| Compound | Space group | Theory | Ideal polarisation reversal field [MV/cm] |
|---|---|---|---|
| LiMnF3 | Pnma, orthorhombic | a symmetry test for polarity (on r²SCAN+U's structure) | 0 |